Formula	Method	Remark	Interfacial work of separation [J/m²]
hexagonal C(0001) on an orthorhombic Ba2ZnBi2(110) substrate	r²SCAN+rVV10	this method failed a lab check: work of separation	0.37
orthorhombic Cr3C2(001) on a monoclinic Li3TaO4(001) substrate	r²SCAN+rVV10	this method failed a lab check: work of separation	1.57